Q: What does LDA (VWN) give for rhombohedral FeK2RuS6 (space group R3m) (remark: doubtful: it includes the strain energy of another functional's geometry)?
A: The enthalpy of mixing ΔH_mix from the R-3m end members KRuS3 and KFeS3 is 2.496 meV per atom.

Q: What does EV93 give for Fe2Co3PtNi2 (space group Cmmm)?
A: The DOS near E_F (about ±0.4 eV) is 0.808 states/eV per atom, the spin polarisation in the vicinity of the Fermi level is -59.54 % and the largest local spin magnetic moment μ_spin is 2.866 μB.

Q: What does optB88-vdW give for tetragonal CuHf5Rh4 (space group P4/mmm)?
A: The DOS near E_F (about ±0.2 eV) is 0.775 states/eV per atom.

Task: estimate the PBEsol result for tetragonal Ir2Ti2Y (space group I4/mmm) (remark: without LO-TO splitting).
Answer: highest optical phonon frequency at Γ 305 1/cm

Task: estimate the PBEsol result for Se substituting for S (SeS) in cubic AgS4Zr2 (space group Fd-3m) (substituted fraction x = 1/32).
Answer: ΔE_sub 0.50 eV

Q: What does r2SCAN give for rhombohedral AlBaMgPd (space group R3m)?
A: The DOS near E_F (about ±0.4 eV) is 0.676 states/eV per atom.

Task: estimate the SevenNet-0 (machine-learned potential) result for Y2Ni2Te (space group P-6m2).
Answer: atomic volume 22.4 Å³ per atom

Q: What does revTPSS give for a neutral Rh monovacancy (VRh) in cubic Rh3Ru (space group Pm-3m) (32-atom simulation cell)?
A: The DOS near E_F (about ±0.4 eV) is 1.272 states/eV per atom.